Calculated properties

formula  space group  system  method  result  experiment
Na₂VMoO₆  P1  -  r²SCAN+U  density 4.32 g/cm³; energy above competing phases 63 meV/atom  -
GdFePd₆  Fm3̄m  -  r²SCAN  density 11.12 g/cm³; energy above competing phases 54 meV/atom; cohesive energy 4.61 eV/atom; states at Fermi level 0.34 per eV per atom  -
GaAlBi₂  P4̄m2  -  r²SCAN  density 6.64 g/cm³; energy above competing phases 5 meV/atom; cohesive energy 2.76 eV/atom; states at Fermi level 0.02 per eV per atom  -
CsNiO2  I-42d  -  r²SCAN+U  density 5.27 g/cm³; energy above competing phases 79 meV/atom  -
CrAlB  Cmcm  -  r²SCAN  density 4.91 g/cm³; energy above competing phases 1 meV/atom; cohesive energy 4.75 eV/atom; states at Fermi level 0.27 per eV per atom  -
Nb2VB6  R-3m  -  r²SCAN  density 6.26 g/cm³; cohesive energy 6.81 eV/atom; states at Fermi level 0.302 per eV per atom  -
BaCeO₃  R3̄  -  r²SCAN  density 5.83 g/cm³; energy above competing phases 69 meV/atom; cohesive energy 6.27 eV/atom  BaCeO3 (tetragonal): density = 6.363 g/cm³
Pd₂ZrIn  Fm3̄m  -  r²SCAN  density 9.76 g/cm³; energy above competing phases -28 meV/atom; cohesive energy 4.82 eV/atom; states at Fermi level 0.65 per eV per atom  -
NaAsP₂S₆  P1  -  r²SCAN  density 2.43 g/cm³; energy above competing phases 21 meV/atom; cohesive energy 3.30 eV/atom  -
Ba₃ScTe₅  P6₃/mcm  -  r²SCAN+rVV10  density 5.89 g/cm³; energy above competing phases 0 meV/atom; cohesive energy 4.41 eV/atom; states at Fermi level 0.19 per eV per atom  -
Al₂Mo₃O₈  P6₃mc  without spin polarization  r²SCAN  density 5.84 g/cm³; cohesive energy 6.01 eV/atom  -
Sc₆N₅  C2/m  -  r²SCAN  density 4.09 g/cm³; energy above competing phases -18 meV/atom; cohesive energy 6.37 eV/atom; states at Fermi level 0.20 per eV per atom  -